Computed values

| Crystal | Space group | System | Method | Result |
|---|---|---|---|---|
| BaFe2Se4 | I4/m | (100) surface, 11.5 Å film | MVS | net magnetization 1.1 μB/atom |
| Sr3Pd3Si | P-1 | neutral Sr vacancy (next to 5 Pd and 3 Si), 28-atom cell | r2SCAN meta-GGA | near-Fermi-level density of states (DOS, window half-width ≈ 0.4 eV) 0.425 states/eV per atom |